Calculated properties

We ran hybrid DFT (HSE06) on Ga2Al3PAs4 [Imm2, no. 44] (at 2 GPa) and found that its theoretical Eg is 2.01 eV.

When Be4MgS2Se3 [Imm2, no. 44] is calculated with PBE0-1/3, the theoretical Eg is 4.73 eV.

When Zn3CdS2Se2 [Cmm2, no. 35] is calculated with hybrid DFT (HSE06), the theoretical Eg is 2.36 eV.

We ran DFT (r2SCAN) on AuY2LiO2Te2 [P-4m2, no. 115] (+1.6% [100] uniaxial strain) and found that its theoretical Eg is 0.88 eV.

When ZrCu2Na2Se4 [C2/m, no. 12] (cell parameters taken from Na2Cu2ZrS4) is calculated with DFT (r2SCAN), the theoretical Eg is 0.00 eV.

We ran optB88-vdW on WSnS2Se2 [Cm, no. 8] and found that its theoretical Eg is 0.00 eV.

When Cd2InTlF4Cl2 [I4mm, no. 107] (at 2 GPa) is calculated with evGW0@PBEsol, the theoretical Eg is 3.48 eV.

When BaS2O6 [R3, no. 146] is calculated with DSH, the theoretical Eg is 9.39 eV.